When substitutional P on the S site (P_S) in Ag10S11Si3 [P-1] (2i site, fractional coordinates 0.28, 0.16, 0.61, growth regime where this defect forms most readily) is calculated with r2SCAN with HSE06 band edges (remark: further charges may be stable), the defect formation energy E^f for a mid-gap Fermi level is 0.84 eV. When a random solid solution of Zn0.375Mg0.625GeAs2 [I-42d] is calculated with DFT (r2SCAN), the mixing energy per atom (ΔE_mix) is 7.2 meV atom⁻¹, the interaction parameter Ω is 0.122 eV per shared site, the volumetric mass density is 4.56 g/cm3 and the excess volume over the linear Vegard interpolation between end members is 0.0 %. When the (111) half-Heusler GdPtSb surface (top layer Gd, then Pt, from the bulk band edges) is calculated with hybrid DFT (HSE06), the E_vac − E_CBM is 2.0 eV. When the neutral O vacancy (V_O) (on the site with bonds of Ga 1.87, Zn 1.98, Zn 1.98, Ga 2.15 Å) in ordered crystalline GaInO4Zn (q = 0) is calculated with DFT (r2SCAN) (remark: this method missed its lab check), the formation energy relative to ½ O2(g) is 4.24 eV.